Within CCSD(T)//PBE0-D3(BJ), the gas-phase reaction SiH3(GeH3) → SiH2 + GeH4 is found to have an enthalpy of reaction at 298 K of 237.4 kJ mol⁻¹.

Within transition-state theory on rev-vdW-DF2//r2SCAN+rVV10, the reaction [C2H3O2]* + MoO2Cl2 → Cl* + [C2H3O2]MoO2Cl* at a full inhibitor layer of acetic acid (bound by AcOH → C2H3O2* + ½ H2; 5.6 per nm²) on bare TiN(100) (1.78 nm² cell, gas at 10 Pa) (remark: not checked against measurements; from a constrained structure, not a true saddle; the adsorbed precursor is ionized, so this holds only at about one per cell; with estimated vibrations) is found to have an Arrhenius E<sub>a</sub> of the reaction from the adsorbed state at 400 °C of 1.15 eV, a log10 of the forward rate constant from the adsorbed state (s⁻¹) at 400 °C of 2.0 and a log10(r<sub>fwd</sub> / s⁻¹) per site at 400 °C, reverse reaction neglected of -6.9.

the gas-phase reaction TaEt5 + NH3 → TaEt4(NH2) + C2H6 was studied in CCSD(T)//PBE0-D3(BJ) (remark: not checked against measurements), where its enthalpy of reaction at 298 K equals -112.2 kJ mol⁻¹.

wurtzite Al<sub>0.75</sub>Sc<sub>0.25</sub>N doped with 8.33% Y on the cation sites ((0001) film, equibiaxial strain +1%, one SQS realization, cell contents Al<sub>32</sub>Sc<sub>12</sub>Y<sub>4</sub>N<sub>48</sub>) was studied in r2SCAN+rVV10 (remark: not checked against measurements), where its lattice constant a equals 3.317 Å and its c-axis lattice constant equals 4.973 Å.